{"compound": "AlZnRh2Fe2Ti2", "space_group": "P-4m2", "method": "PBEsol", "energy of formation [eV/atom]": -0.60}
{"compound": "Bi2LaO4I", "space_group": "P4/mmm", "method": "MS2", "energy of formation [eV/atom]": -2.04}
{"compound": "CuNi2Pd4Co", "space_group": "P4mm", "method": "PET-OMat-S (machine-learned potential)", "energy of formation [eV/atom]": 0.00}
{"compound": "FeLiBr2I2", "space_group": "C2", "method": "HSE06", "energy of formation [eV/atom]": -1.01}
{"compound": "ordered Ga0.6Al0.4P0.8Sb0.2", "space_group": "R3m", "method": "PBEsol", "energy of formation [eV/atom]": -0.36}
{"compound": "Chevrel-phase AgMo6Se8", "method": "PBEsol", "energy of formation [eV/atom]": -0.50}
{"compound": "CrSn2Te6", "space_group": "C2/m", "method": "vdW-DF", "remark": "doubtful: it includes the strain energy of another functional's geometry", "energy of formation [eV/atom]": -0.10}
{"compound": "La5As3", "space_group": "P6_3/mcm", "method": "PBEsol", "energy of formation [eV/atom]": -1.14}
{"compound": "AlPtRuTi", "space_group": "I-4m2", "method": "r2SCAN+rVV10", "energy of formation [eV/atom]": -0.98}
{"compound": "NbSrB4", "space_group": "P6/mmm", "method": "RPA@r2SCAN", "remark": "doubtful: it includes the strain energy of another functional's geometry", "energy of formation [eV/atom]": -0.41}
{"compound": "SbSe2", "space_group": "C2/m", "system": "C2 starting geometry", "method": "r2SCAN+D3(BJ)", "energy of formation [eV/atom]": -0.24}
{"compound": "ScY2BN4", "space_group": "I-4m2", "method": "PET-MAD-S 1.6 (machine-learned potential)", "energy of formation [eV/atom]": -1.05}